orthorhombic hafnium oxide [Pca21], beryllium interstitial (Be_{i}), at the global minimum of its migration energy profile
functional: r2SCAN
remark: not checked against measurements
lowest eigenvalue of the elastic dipole tensor in charge state +2, with the Fermi level at the VBM (positive for lattice expansion): -3.9 eV
middle principal elastic dipole moment at charge +2, Fermi level at VBM (sign convention: positive expands the crystal): 6.3 eV
maximum principal elastic dipole, charge +2, E_F − E_VBM = 0 (positive for expansion): 14.6 eV

wurtzite aluminum nitride, chromium interstitial (Cr_{i}), at the global minimum of its migration energy profile
functional: PBEsol
remark: a rival form or path lies close; the supercell may bias an open shell's anisotropy; not checked against measurements
lowest eigenvalue of the elastic dipole tensor in charge state +3, with the Fermi level at the VBM (positive for lattice expansion): 5.4 eV
middle principal elastic dipole moment at charge +3, Fermi level at VBM (sign convention: positive expands the crystal): 6.3 eV
maximum principal elastic dipole, charge +3, E_F − E_VBM = 0 (positive for expansion): 24.2 eV